Q: What does TASK give for an O vacancy with added NH near the interface of amorphous HfO₂ on amorphous In₂O₃ (distance from interface 1 into the amorphous In₂O₃: 2.4 Å) (remark: one site in one model; a metastable level in HSE06; the glass itself may hold the carrier; the passivant doesn't stay bonded at the defect; the same calculation in HSE06 missed its lab check)?
A: The ε(+1/0) − E_VBM, a-In₂O₃ is 0.77 eV.